{"compound": "CaPbCu2F8", "space_group": "I-4", "method": "r2SCAN meta-GGA", "electron effective mass [m_e]": 23.00}
{"compound": "cubic Ag2HfTeO6", "space_group": "No. 225", "method": "r2SCAN meta-GGA", "electron effective mass [m_e]": 0.33}
{"compound": "monoclinic KLa(CO3)2", "space_group": "No. 15", "method": "r2SCAN meta-GGA", "electron effective mass [m_e]": 3.50}
{"compound": "monoclinic C11H21N2O5P", "space_group": "No. 4", "method": "r2SCAN+rVV10", "electron effective mass [m_e]": 7.80}
{"compound": "monoclinic Rb2NaTlBr4", "space_group": "No. 10", "method": "r2SCAN+rVV10", "electron effective mass [m_e]": 0.65}
{"compound": "Li4Mn3SnO8", "space_group": "C2/m", "method": "r2SCAN+U", "electron effective mass [m_e]": 4.30}
{"compound": "tetragonal Fr4PoSe", "space_group": "No. 123", "method": "r2SCAN+rVV10", "electron effective mass [m_e]": 0.27}
{"compound": "KTbGeS4", "space_group": "P21", "method": "r2SCAN+rVV10", "electron effective mass [m_e]": 1.20}